Formula  Space group  Case  Method  Remark  Electron effective mass [m_e]
NaLiB2C2  P-6m2, #187  under uniaxial strain of +3% in the [0001] direction  r2SCAN  -  1.14
C5Cl2BrI2N  P21/c, #14  -  HSE06+D3(BJ)  -  1.14
magnesium titanium tin oxide (Mg4TiSnO8)  P-1, #2  -  r2SCAN  -  1.17
zinc mercury selenide (Zn2HgSe3)  P1, #1  -  r2SCAN+rVV10  -  0.15
C16H12O2  P21, #4  -  HSE06+D3  doubtful  4.48
C2H6N10O2  P-1, #2  (001) biaxial strain, ε = +1%  optB86b-vdW  doubtful  3.68
AlB4As5  Imm2, #44  -  PBEsol  doubtful  0.31
Sb2SnTeSe4  P1, #1  -  PBEsol  doubtful: the k-points may have missed a band edge, or a crossing of bands  0.76
C6H8N2O2S  P21/c, #14  -  vdW-DF-C09  doubtful  1.98
lithium tin chloride (LiSn2Cl5)  P1, #1  -  LDA  -  0.65
niobium vanadium oxide (NbVO5)  P4/nmm, #129  -  PBEsol  doubtful  0.92
lutetium aluminum niobium oxide (Lu2AlNbO7)  Cm, #8  (001) biaxial strain, ε = -0.8%  LAK  doubtful  2.82